ZnO (zinc oxide), silver at the zinc position (AgZn), charge +1, spin 1, about Cs symmetry, nucleus: Zn with 4 O at 1.95 to 2.01 Å, 3.41 Å from the atom with the most spin, mean of 2 alike
functional: PBEsol on HSE06 geometries
eQV_zz/h (⁶⁷Zn): 7.86 MHz
N↑ − N↓ in the atom's Voronoi cell: 0.011 electrons